First-principles data

Crystal	System	Method	Remark	Result
clean W(110)	MoOF4 adsorbed on a full inhibitor layer of acetic acid (bound by AcOH → C2H3O2* + ½ H2; 7.4 per nm²), A = 1.48 nm², P = 10 Pa	transition-state theory on rev-vdW-DF2//r2SCAN+rVV10	not checked against measurements; each molecule is taken to wait as the bound ion; the adsorbed precursor is ionized, so this holds only at about one per cell; with estimated vibrations	log10 of the equilibrium fractional coverage of the molecular (non-dissociated) precursor state at 400 °C, ignoring its reactions -3.6
amorphous Al2O3 with 7.2 OH per nm²	bis(ethylcyclopentadienyl)ruthenium adsorbed on a full inhibitor layer of acetylacetone (enol) (bound by Hacac + OH* → C5H7O2* + H2O; 3.6 per nm²), 1.11 nm² cell, gas at 10 Pa	transition-state theory on ωB97M-V//r2SCAN+rVV10	not checked against measurements; crowded by its periodic images; one patch of a glass that a learned potential made; the slab has a lower form; with estimated vibrations	log10 of the equilibrium fractional coverage of the molecular (non-dissociated) precursor state at 250 °C, ignoring its reactions -7.2
H-capped silicon (100)-(2×1) surface, one H on each atom of the dimers	SiH3(NSi2H6) adsorbed, A = 1.18 nm², P = 10 Pa	transition-state theory on HSE06-D3(BJ)//r2SCAN+rVV10	not checked against measurements	log10 of the equilibrium fractional coverage of the molecular (non-dissociated) precursor state at 250 °C, ignoring its reactions -7.5
clean Ru(0001)	(1,3-cyclohexadiene)(p-cymene)ruthenium adsorbed on a full inhibitor layer of aniline (bound by aniline → C6H6N* + ½ H2; 1.9 per nm²), less one molecule per cell,, A = 1.57 nm², P = 10 Pa	transition-state theory on r2SCAN+rVV10	not checked against measurements; crowded by its periodic images; with estimated vibrations	log10 of the equilibrium fractional coverage of the molecular (non-dissociated) precursor state at 250 °C, ignoring its reactions 0.0
amorphous SiO2 with 4.1×10¹⁴ OH/cm²	bis(cyclopentadienyl)dimethylhafnium adsorbed on a full inhibitor layer of butylphosphonic acid (bound by BuPO3H2 + OH* → PC4H10O3* + H2O; 3.4 per nm²), A = 1.45 nm², P = 10 Pa	transition-state theory on optB88-vdW//r2SCAN+rVV10	not checked against measurements; one patch of a glass that a learned potential made; the slab has a lower form; with estimated vibrations	log10 of the equilibrium fractional coverage of the molecular (non-dissociated) precursor state at 250 °C, ignoring its reactions -5.2
wurtzite CoO(0001) with 5.7 bridging OH per nm² (a model of native cobalt oxide)	HfCl4 adsorbed on a full inhibitor layer of aniline (bound by aniline + OH* → C6H6N* + H2O; 3.6 per nm²), less one molecule per cell,, A = 1.40 nm², P = 10 Pa	transition-state theory on r2SCAN+rVV10	not checked against measurements; with estimated vibrations	log10 of the equilibrium fractional coverage of the molecular (non-dissociated) precursor state at 250 °C, ignoring its reactions 0.0
pristine (100) surface of TiN	MoCl5 adsorbed on a full inhibitor layer of butanethiol (bound by BuSH → C4H9S* + ½ H2; 5.6 per nm²), less one molecule per cell,, A = 1.78 nm², P = 10 Pa	transition-state theory on rev-vdW-DF2//r2SCAN+rVV10	not checked against measurements; the adsorbed precursor is ionized, so this holds only at about one per cell; the reference layer relaxed to a lower form; with estimated vibrations	log10 of the equilibrium fractional coverage of the molecular (non-dissociated) precursor state at 400 °C, ignoring its reactions -7.0
amorphous HfO2 with 6.7×10¹⁴ OH/cm²	(cyclopentadienyl)tris(dimethylamido)hafnium adsorbed on a full inhibitor layer of acetic acid (bound by AcOH + OH* → C2H3O2* + H2O; 6.7 per nm²), less one molecule per cell,, A = 1.19 nm², P = 10 Pa	transition-state theory on optB88-vdW//r2SCAN+rVV10	not checked against measurements; a better pose may have been missed; one patch of a glass that a learned potential made; with estimated vibrations	log10 of the equilibrium fractional coverage of the molecular (non-dissociated) precursor state at 250 °C, ignoring its reactions -6.4
clean Cu(111)	methoxo(methyl)bis(methylcyclopentadienyl)hafnium adsorbed on a full inhibitor layer of ethanol (bound by EtOH → C2H5O* + ½ H2; 4.7 per nm²), less one molecule per cell,, A = 1.48 nm², P = 10 Pa	transition-state theory on rev-vdW-DF2//r2SCAN+rVV10	not checked against measurements; the inhibitors move aside, over an unknown barrier; with estimated vibrations	log10 of the equilibrium fractional coverage of the molecular (non-dissociated) precursor state at 250 °C, ignoring its reactions -8.3
amorphous Si3N4 with 4.3 NH2 and 4.3 NH per nm²	MoO2Cl2 adsorbed on a full inhibitor layer of benzotriazole (bound by benzotriazole + NH2* → C6H4N3* + NH3; 3.4 per nm²), 1.16 nm² cell, gas at 10 Pa	transition-state theory on HSE06-D3(BJ)//r2SCAN+rVV10	not checked against measurements; one patch of a glass that a learned potential made; the slab has a lower form; with estimated vibrations	log10 of the equilibrium fractional coverage of the molecular (non-dissociated) precursor state at 400 °C, ignoring its reactions -6.4
clean Mo(110)	H2 adsorbed on a full inhibitor layer of ethanol (bound by EtOH → C2H5O* + ½ H2; 5.9 per nm²), A = 1.54 nm², P = 10 Pa	transition-state theory on rev-vdW-DF2//r2SCAN+rVV10	r2SCAN+rVV10 missed its lab check on layers' densities and losses; the reference surface relaxed to a lower form	log10 of the equilibrium fractional coverage of the molecular (non-dissociated) precursor state at 250 °C, ignoring its reactions -6.8
amorphous Ta2O5 with 4.7×10¹⁴ OH/cm²	MoCl5 adsorbed on a full inhibitor layer of aniline (bound by aniline + OH* → C6H6N* + H2O; 3.9 per nm²), less one molecule per cell,, A = 1.27 nm², P = 10 Pa	transition-state theory on rev-vdW-DF2//r2SCAN+rVV10	not checked against measurements; one patch of a glass that a learned potential made; the adsorbed precursor is ionized, so this holds only at about one per cell; the slab has a lower form; with estimated vibrations	log10 of the equilibrium fractional coverage of the molecular (non-dissociated) precursor state at 400 °C, ignoring its reactions -7.3
amorphous TiO2 with 4.1×10¹⁴ OH/cm²	tetrakis(dimethylamido)hafnium adsorbed on a full inhibitor layer of acetic acid (bound by AcOH + OH* → C2H3O2* + H2O; 4.1 per nm²), less one molecule per cell,, A = 1.46 nm², P = 10 Pa	transition-state theory on rev-vdW-DF2//r2SCAN+rVV10	not checked against measurements; one patch of a glass that a learned potential made; with estimated vibrations	log10 of the equilibrium fractional coverage of the molecular (non-dissociated) precursor state at 250 °C, ignoring its reactions -11.7
Cu2O(100) with a bridging OH density of 5.6 nm⁻², as a model of the native oxide on Cu	tetrakis(dimethylamido)hafnium adsorbed on a full inhibitor layer of butylphosphonic acid (bound by BuPO3H2 + OH* → PC4H10O3* + H2O; 5.6 per nm²), less one molecule per cell,, A = 1.43 nm², P = 10 Pa	transition-state theory on HSE06-D3(BJ)//r2SCAN+rVV10	not checked against measurements; the reference layer relaxed to a lower form; with estimated vibrations	log10 of the equilibrium fractional coverage of the molecular (non-dissociated) precursor state at 250 °C, ignoring its reactions -9.1
clean Pt(111)	RuO4 adsorbed, A = 1.07 nm², P = 10 Pa	transition-state theory on optB88-vdW//r2SCAN+rVV10	not checked against measurements; a structure isn't fully relaxed; its electronic state is in doubt	log10 of the equilibrium fractional coverage of the molecular (non-dissociated) precursor state at 250 °C, ignoring its reactions 0.0
a-WO3 with 4.1 OH/nm² (W native oxide model)	Hf(NO3)4 adsorbed, A = 1.46 nm², P = 10 Pa	transition-state theory on ωB97M-V//r2SCAN+rVV10	not checked against measurements; one patch of a glass that a learned potential made	log10 of the equilibrium fractional coverage of the molecular (non-dissociated) precursor state at 250 °C, ignoring its reactions -2.5